Calculated properties

With r2SCAN+rVV10, we obtain for a Hf atom (in Cl3Hf; bonded to 3 Cl, and to 2 F of the surface) of reacted HfCl4 (split into Cl3Hf (on F) and Cl (on Al)) on fluorinated α-Al2O3(1-102), with 8.2 terminal F and 8.2 bridging F per nm² (coverage 0.82 per nm²) (remark: the surface is metastable, as it has a lower form; other products may be lower) a shortest Hf-Cl bond distance of 2.28 Å, a Hf-Cl bond length (max) of 2.30 Å, a minimum Hf–F bond distance to the substrate of 2.12 Å, a longest Hf–F bond length to the surface of 2.19 Å and a height along the surface normal, measured from the adsorbate-free slab's topmost heavy atom of 1.7 Å.